According to DFT-HSE06, Ga on Zr's site next to Hf on Zr's site in monoclinic ZrO2 [P21/c] (remark: the host may rearrange around Ga_Zr–Hf_Zr(+1)) has a M<sub>tot</sub> (q = +1) of 2 μ_B. At the PBE0 level, the complex formed by an O vacancy and a Sn atom occupying a Zn lattice site in wurtzite zinc(II) oxide [P6<sub>3</sub>mc, #186] (remark: Sn_Zn–v_O(+4) may not be converged) shows a pairing energy (energy released on pairing) for Sn<sub>Zn</sub><sup>••</sup> + V<sub>O</sub><sup>••</sup> ⇌ (Sn<sub>Zn</sub>–V<sub>O</sub>)<sup>••••</sup> of -2.12 eV.